Relaxed structures from a DFT study of Zn on Al's site near the interface of amorphous Al2O3 on amorphous In3GaZn2O8

They can include metastable forms and reference structures, such as a clean host or a free molecule. Learned potentials proposed many of the starting structures, and made any amorphous part.

A periodic cell (Al51Ga10In30O158Zn21, charge -1), relaxed in HSE06:
270
Lattice="11 0 0 0 11 0 0 0 26.1985" pbc="T T T"
O 0.378 10.116 0.173
In 8.323 3.488 0.285
O 7.508 9.428 0.254
In 2.571 3.763 0.614
O 5.569 7.122 0.613
Zn 6.855 0.18 0.806
Zn 3.555 0.377 0.754
Ga 5.753 5.237 1.048
O 9.274 5.156 0.999
O 5.96 3.165 1.136
In 3.492 7.454 1.069
O 1.338 7.739 1.135
In 9.361 9.109 1.118
O 3.875 5.209 1.414
In 0.121 6.032 1.404
Zn 0.053 2.454 1.548
O 9.18 2.268 1.697
O 3.284 9.699 1.718
O 3.309 2.057 1.914
Zn 1.342 9.73 1.922
O 1.055 3.989 2.254
O 9.453 7.482 2.424
O 5.856 0.119 2.466
O 0.87 0.831 2.555
O 8.866 10.512 2.598
Zn 8.483 5.692 2.689
In 5.357 2.129 2.796
O 6.542 5.641 2.763
O 3.941 7.29 3.121
Zn 4.156 5.189 3.408
Ga 10.355 0.114 3.49
Ga 2.359 1.552 3.459
Zn 8.885 2.715 3.526
In 4.304 9.473 3.539
O 0.603 6.517 3.593
O 0.266 9.46 3.614
O 7.169 1.966 3.958
O 9.461 4.497 4.02
Ga 10.22 7.729 4.117
O 4.75 3.524 4.206
O 6.166 8.94 4.197
In 7.291 10.707 4.19
O 3.561 0.38 4.279
In 0.678 4.453 4.294
Zn 2.354 7.123 4.278
O 10.021 1.474 4.622
In 6.478 6.913 4.583
O 2.701 5.289 4.825
O 1.796 2.599 4.865
O 8.571 7.152 5.03
O 2.992 8.727 5.205
Zn 1.221 9.491 5.356
In 6.356 2.898 5.635
O 8.836 10.173 5.644
O 6.894 5.002 5.689
O 10.88 8.105 5.873
Zn 4.371 0.517 6.042
O 6.401 0.511 6.027
In 9 4.99 6.058
In 3.176 3.88 6.182
O 0.148 4.879 6.268
O 5.219 6.965 6.271
In 9.167 1.044 6.523
Zn 1.204 1.6 6.493
O 4.566 2.397 6.619
O 8.143 2.961 6.793
O 1.197 10.674 6.835
In 8.928 8.414 6.878
Zn 0.422 6.593 7.057
In 3.945 8.295 7.108
Zn 5.902 5.493 7.318
O 10.634 2.075 7.435
O 9.388 6.408 7.639
O 4.356 10.325 7.611
O 2.172 2.833 7.723
O 1.855 7.785 7.819
O 7.214 8.769 8.009
In 6.492 10.791 8.043
O 4.219 4.723 8.078
Ga 0.969 9.476 8.182
O 8.416 0.596 8.487
In 4.04 2.552 8.702
O 10.239 9.076 8.707
In 7.823 2.819 8.9
O 6.875 4.849 8.935
O 5.995 1.751 8.962
In 0.393 2.993 9.059
O 4.408 8.07 9.218
Zn 8.687 5.632 9.268
O 9.519 3.892 9.771
Zn 2.329 7.566 9.78
O 1.858 9.673 9.796
In 6.588 8.193 9.915
In 3.994 10.131 9.875
O 3.3 1.095 10.008
In 4.864 5.236 10.042
O 6.105 10.219 10.188
O 10.914 1.328 10.314
Ga 10.178 8.102 10.314
In 9.224 0.212 10.361
O 1.785 3.723 10.375
O 8.533 7.229 10.417
O 0.558 6.934 10.53
Zn 1.541 0.432 10.667
O 4.607 3.301 10.71
Zn 5.989 1.744 10.974
O 8 1.851 10.955
O 3.236 6.346 11.016
O 6.019 6.545 11.145
O 9.828 9.55 11.504
Ga 2.986 2.78 11.564
In 1.457 5.341 11.692
In 9.332 3.163 11.947
O 3.681 9.527 12.012
Zn 7.866 6.455 12.17
O 2.076 1.341 12.316
In 4.488 7.492 12.321
O 10.87 4.406 12.64
O 7.938 4.594 12.626
O 5.289 1.277 12.687
O 6.194 8.612 12.71
O 2.845 4.15 12.791
Zn 5.419 10.379 12.839
O 10.002 1.5 13.23
Ga 9.92 8.944 13.314
O 8.628 7.637 13.508
O 0.584 8.227 13.528
Ga 0.817 1.39 13.614
In 2.366 9.327 13.632
O 3.395 7.483 14.023
Ga 5.844 2.092 14.219
O 5.619 3.932 14.207
Al 7.465 4.238 14.289
Al 0.112 4.281 14.383
Zn 3.733 4.535 14.374
O 7.663 2.451 14.469
O 1.241 10.855 14.521
In 7.096 8.579 14.608
O 6.295 10.518 14.662
O 0.864 2.754 14.804
O 9.408 9.967 14.806
O 1.369 5.364 14.881
O 9.491 4.511 15.07
In 9.111 1.123 15.197
Zn 0.769 7.175 15.184
O 7.267 5.658 15.408
O 3.031 9.381 15.685
O 5.197 1.615 15.925
O 4.019 5.769 15.897
Al 3.647 7.643 15.899
O 5.6 7.68 15.909
Al 8.956 5.908 16.026
O 10.009 7.301 16.017
Al 1.756 10.479 16.233
Al 6.099 0.105 16.286
O 2.928 3.496 16.302
Al 9.652 9.004 16.343
Al 5.727 5.845 16.399
Al 2.221 5.209 16.55
Al 1.18 2.591 16.581
O 7.929 8.676 16.637
O 10.305 1.997 16.739
O 2.036 7.056 16.671
O 7.771 0.459 16.77
O 2.014 1.077 16.868
O 0.221 9.73 16.94
Al 4.458 2.893 16.967
O 0.504 4.22 17.152
O 5.681 4.181 17.25
O 5.432 9.915 17.389
Al 9.734 3.53 17.47
Al 6.413 8.301 17.492
O 8.85 5.113 17.603
O 7.978 2.869 17.887
O 6.608 6.419 17.949
O 4.037 7.783 17.912
Al 7.213 4.444 18.132
O 2.539 10.219 18.234
Al 7.876 1.208 18.355
O 4.155 1.993 18.439
O 2.496 5.227 18.367
Al 4.066 9.44 18.375
Al 2.497 1.086 18.698
Al 2.62 6.958 18.655
Al 0.777 9.594 18.666
O 1.365 2.509 18.782
Al 1.079 4.348 19.039
O 6.438 0.599 19.209
O 1.277 7.991 19.173
O 6.752 8.563 19.25
O 10.122 3.447 19.276
O 10.097 9.075 19.278
O 9.279 0.853 19.384
O 0.002 5.714 19.511
O 0.732 0.169 19.585
Al 10.839 1.82 19.557
Al 7.171 6.835 19.664
Al 5.018 1.542 19.943
O 7.431 4.749 19.889
Al 10.634 7.421 19.905
Al 9.381 5.033 19.981
O 8.878 6.807 20.023
O 4.491 9.422 20.156
Al 6.34 10.004 20.313
Al 9.444 10.331 20.278
O 3.311 0.88 20.4
O 3.38 6.802 20.379
O 1.843 4.257 20.823
O 5.836 2.867 20.923
O 5.89 6.426 20.853
O 7.936 10.19 21.096
Al 4.738 7.78 21.186
O 0.417 1.888 21.289
Al 6.066 4.681 21.28
O 5.522 0.398 21.426
Al 0.911 0.176 21.47
Al 2.91 5.517 21.472
Al 3.748 10.497 21.495
O 0.08 7.448 21.63
O 2.046 9.828 21.577
O 9.71 4.687 21.713
O 10.371 10.397 21.758
O 6.095 8.792 21.947
Al 1.381 3.094 22.048
Al 6.386 1.756 22.24
O 4.314 4.61 22.153
Al 1.662 8.132 22.349
Al 0.101 5.764 22.517
O 3.591 8.219 22.543
Al 7.514 9.484 22.646
O 8.082 2.154 22.693
O 1.883 6.294 22.679
O 7.112 4.783 22.808
Al 8.682 3.891 22.899
O 2.764 2.413 22.973
O 0.659 4.06 23.27
O 3.922 10.89 23.32
Al 10.422 9.948 23.438
O 0.981 0.416 23.456
Al 4.103 3.451 23.489
O 8.949 8.845 23.464
O 7.005 10.95 23.646
O 5.54 2.401 23.67
Al 2.615 0.891 23.879
O 0.722 8.777 23.857
O 10.12 5.973 23.966
O 4.984 6.373 24.127
Al 8.309 1.183 24.208
Al 6.536 5.705 24.23
Al 4.099 7.832 24.168
Al 5.348 10.725 24.353
O 9.765 0.259 24.549
O 9.27 3.529 24.54
Al 9.276 7.372 24.46
O 7.558 7.056 24.816
O 5.34 9.024 24.797
Al 10.984 4.043 24.876
Al 0.466 0.678 25.317
O 3.992 3.406 25.276
O 2.794 8.023 25.328
O 2.297 0.774 25.563
O 7.422 1.746 25.631
Al 5.657 2.581 25.581
O 6.588 4.564 25.581
Al 0.994 8.437 25.622
O 5.151 0.73 25.81
O 0.308 2.412 25.778
Al 6.522 8.148 25.792
O 10.211 7.862 25.861
O 1.046 4.976 25.964

A periodic cell (Al51Ga10In30O158Zn21, charge +1), relaxed in HSE06:
270
Lattice="11 0 0 0 11 0 0 0 26.1985" pbc="T T T"
O 0.319 10.046 0.198
O 7.536 9.456 0.251
In 8.239 3.513 0.398
In 2.584 3.766 0.647
O 5.529 7.167 0.583
Zn 6.916 0.216 0.799
Zn 3.583 0.356 0.761
O 9.238 5.165 1.01
Ga 5.743 5.295 1.035
O 5.999 3.192 1.146
In 3.47 7.469 1.085
O 1.32 7.703 1.127
In 9.385 9.089 1.078
O 3.874 5.225 1.414
In 0.1 6.006 1.399
Zn 0.066 2.426 1.603
O 9.196 2.261 1.713
O 3.273 9.684 1.733
O 3.312 2.051 1.909
Zn 1.337 9.707 1.935
O 1.052 3.992 2.261
O 5.875 0.136 2.447
O 9.474 7.485 2.399
O 0.88 0.808 2.569
O 8.874 10.501 2.586
O 6.531 5.68 2.748
Zn 8.472 5.73 2.707
In 5.362 2.136 2.791
O 3.953 7.287 3.133
Zn 4.164 5.198 3.412
Ga 10.344 0.106 3.5
Ga 2.366 1.546 3.463
Zn 8.9 2.729 3.539
In 4.303 9.475 3.544
O 0.602 6.518 3.6
O 0.264 9.452 3.615
O 7.179 1.985 3.955
O 9.462 4.517 4.016
Ga 10.229 7.742 4.1
O 4.743 3.525 4.207
O 6.161 8.966 4.215
In 7.293 10.723 4.16
O 3.585 0.39 4.272
In 0.674 4.464 4.306
Zn 2.353 7.125 4.274
O 10.045 1.491 4.624
In 6.459 6.937 4.571
O 2.696 5.294 4.826
O 1.796 2.599 4.866
O 8.565 7.165 5.003
O 2.992 8.73 5.199
Zn 1.223 9.498 5.346
In 6.357 2.909 5.63
O 8.844 10.202 5.613
O 6.879 5.017 5.669
O 10.874 8.119 5.869
Zn 4.381 0.528 6.03
O 6.422 0.55 6.031
In 8.984 5.035 6.038
In 3.178 3.869 6.153
O 0.126 4.874 6.291
O 5.231 6.991 6.282
In 9.132 1.08 6.495
Zn 1.192 1.608 6.49
O 4.564 2.4 6.628
O 8.154 3.005 6.798
In 8.919 8.448 6.84
O 1.27 10.684 6.817
Zn 0.414 6.608 7.04
In 3.935 8.309 7.092
Zn 5.897 5.499 7.296
O 10.635 1.964 7.506
O 9.37 6.453 7.627
O 4.367 10.339 7.609
O 2.147 2.877 7.724
O 1.846 7.81 7.814
O 7.221 8.828 7.998
In 6.472 10.832 8.046
O 4.219 4.725 8.068
Ga 0.968 9.508 8.16
O 8.372 0.663 8.47
In 4.021 2.568 8.694
O 10.228 9.138 8.674
In 7.809 2.872 8.899
O 6.873 4.875 8.928
O 5.978 1.79 8.997
In 0.378 3.045 9.028
Zn 8.683 5.672 9.246
O 4.398 8.084 9.214
O 9.533 3.957 9.801
Zn 2.304 7.594 9.755
O 1.827 9.713 9.798
In 3.966 10.159 9.833
In 6.575 8.202 9.861
O 3.268 1.115 9.975
In 4.845 5.258 9.999
O 6.072 10.215 10.236
In 9.219 0.31 10.293
Ga 10.145 8.156 10.258
O 10.892 1.449 10.416
O 1.713 3.772 10.412
O 8.517 7.262 10.412
O 0.517 6.981 10.507
Zn 1.52 0.498 10.644
O 4.561 3.344 10.747
Zn 5.982 1.833 10.988
O 8.007 1.937 10.977
O 3.201 6.354 10.981
O 6.02 6.54 11.112
O 9.736 9.635 11.42
Ga 2.936 2.866 11.578
In 1.395 5.411 11.665
In 9.392 3.225 11.951
O 3.701 9.521 11.985
Zn 7.866 6.495 12.155
In 4.487 7.494 12.232
O 2.113 1.38 12.32
O 5.338 1.228 12.675
O 7.966 4.638 12.703
O 6.218 8.563 12.706
Zn 5.515 10.346 12.653
O 2.746 4.219 12.839
O 10.849 4.566 12.812
Ga 9.84 9.104 13.192
O 10.08 1.629 13.323
O 0.549 8.375 13.281
O 8.683 7.684 13.496
In 2.404 9.349 13.592
Ga 0.897 1.434 13.65
O 3.449 7.469 13.964
O 5.535 3.788 14.217
Al 7.277 4.183 14.239
Ga 5.876 1.913 14.258
Zn 3.734 4.436 14.391
O 7.66 2.451 14.491
Al 0.169 4.274 14.514
O 1.31 10.872 14.525
In 7.09 8.576 14.579
O 6.314 10.522 14.662
O 1.056 2.819 14.834
O 1.495 5.579 14.829
Zn 0.324 7.309 14.768
O 9.442 10.008 14.781
In 9.139 1.155 15.212
O 9.679 4.445 15.418
O 7.27 5.55 15.428
O 2.888 9.194 15.693
Al 3.721 7.588 15.772
O 5.609 7.614 15.905
O 5.271 1.52 15.993
O 3.993 5.742 15.966
O 1.659 6.521 15.984
O 9.935 7.306 16.018
Al 8.912 5.886 16.116
Al 1.758 10.438 16.245
Al 6.166 0.01 16.337
O 3.064 3.42 16.332
Al 9.631 9.053 16.332
Al 5.732 5.796 16.451
Al 1.247 2.523 16.634
O 7.919 8.686 16.593
O 10.406 1.996 16.712
Al 2.4 5.014 16.748
O 7.85 0.392 16.779
O 2.091 1.024 16.869
O 0.213 9.708 16.93
Al 4.561 2.785 17.02
O 0.697 4.22 17.098
Al 9.792 3.579 17.322
O 5.705 4.141 17.284
O 5.407 9.785 17.366
Al 6.479 8.259 17.494
O 8.853 5.138 17.711
O 8.043 2.842 17.795
O 3.731 7.689 17.793
O 6.59 6.42 17.95
Al 7.242 4.361 18.166
O 2.54 10.17 18.221
Al 7.907 1.198 18.348
Al 4.027 9.327 18.352
O 4.18 1.955 18.495
O 2.521 5.272 18.468
Al 2.524 1.032 18.736
Al 0.781 9.582 18.668
O 1.426 2.499 18.752
Al 2.661 6.92 18.981
O 6.446 0.57 19.142
Al 1.062 4.322 19.093
O 1.266 7.947 19.108
O 10.208 3.456 19.155
O 6.772 8.527 19.24
O 10.108 9.072 19.273
O 9.306 0.856 19.367
O 0.015 5.727 19.444
O 0.761 0.172 19.543
Al 10.863 1.813 19.514
Al 7.166 6.796 19.694
O 7.431 4.706 19.893
Al 9.394 5.017 19.895
Al 10.611 7.409 19.895
Al 5.043 1.496 19.999
O 8.877 6.787 20.012
O 4.483 9.314 20.126
Al 6.338 9.969 20.293
Al 9.442 10.334 20.271
O 3.304 0.819 20.425
O 3.39 6.766 20.561
O 1.811 4.278 20.886
O 5.883 6.373 20.861
O 5.869 2.802 20.982
O 7.932 10.196 21.063
O 0.429 1.882 21.244
Al 6.093 4.614 21.328
Al 4.795 7.744 21.311
O 5.534 0.331 21.376
Al 0.926 0.169 21.454
O 2.016 9.779 21.529
Al 3.742 10.412 21.499
O 9.786 4.63 21.595
Al 2.899 5.471 21.646
O 0.103 7.417 21.603
O 10.375 10.403 21.735
O 6.133 8.775 21.95
Al 1.331 3.077 22.084
O 4.32 4.557 22.211
Al 6.482 1.65 22.316
Al 1.641 8.136 22.384
Al 0.051 5.744 22.491
O 3.585 8.292 22.57
O 8.135 2.289 22.69
Al 7.507 9.572 22.655
O 7.135 4.843 22.829
O 1.833 6.29 22.783
O 2.716 2.409 23.016
Al 8.782 4.104 22.96
O 0.58 4.035 23.309
O 3.935 10.902 23.29
O 0.982 0.399 23.415
Al 10.403 9.992 23.428
O 6.974 0.078 23.543
Al 4.11 3.376 23.516
O 8.929 8.899 23.469
O 5.543 2.352 23.691
O 9.758 5.879 23.735
Al 2.607 0.847 23.87
O 0.688 8.787 23.851
O 4.966 6.454 24.035
Al 6.502 5.762 24.225
Al 4.102 7.918 24.201
Al 8.542 1.539 24.264
Al 5.37 10.811 24.34
Al 9.203 7.372 24.405
O 9.799 0.319 24.556
O 9.31 3.355 24.592
O 7.507 7.112 24.826
O 5.348 9.104 24.801
Al 0.048 3.819 24.952
O 3.989 3.381 25.299
O 2.777 8.045 25.333
Al 0.494 0.583 25.352
O 2.309 0.6 25.544
O 7.438 1.785 25.644
Al 5.665 2.576 25.593
O 6.559 4.618 25.576
Al 0.972 8.391 25.611
O 5.165 0.754 25.834
O 0.411 2.301 25.841
O 10.215 7.758 25.789
Al 6.509 8.213 25.803
O 1.002 4.912 25.956
